Simulation summary

formula, space group, method, result
Nb2NiP, "P21/m, monoclinic", DFT-r2SCAN, dNN(Ni–P) 2.19 Å; dNN(Nb–P) 2.58 Å
Fr2CoS2, Ibam, r²SCAN+rVV10, dNN(Co–S) 2.33 Å; dNN(Fr–S) 3.51 Å
HfNbCu2Sn4, "P4mm, tetragonal", DFT-r2SCAN, dNN(Cu–Sn) 2.61 Å; dNN(Sn–Sn) 2.89 Å; dNN(Hf–Sn) 2.98 Å; dNN(Nb–Sn) 2.98 Å
Tl2CdGeO4, "Pmn21, orthorhombic", r²SCAN+rVV10, dNN(Ge–O) 1.76 Å; dNN(Cd–O) 2.18 Å; dNN(Tl–O) 2.43 Å
Y2AgSe, "Cmcm, orthorhombic", DFT-r2SCAN, dNN(Ag–Ag) 2.87 Å; dNN(Y–Se) 2.88 Å
Nb4C2SbP, P-6m2, DFT-r2SCAN, dNN(Nb–C) 2.20 Å; dNN(Nb–P) 2.58 Å; dNN(Nb–Sb) 2.91 Å
LaPdAgSi2, "I-4m2, tetragonal", DFT-r2SCAN, dNN(Si–Si) 2.37 Å; dNN(Ag–Si) 2.55 Å; dNN(Pd–Si) 2.55 Å; dNN(La–Si) 3.26 Å
TiNb2Se6, C2/m, r²SCAN+rVV10, dNN(Ti–Se) 2.55 Å; dNN(Nb–Se) 2.59 Å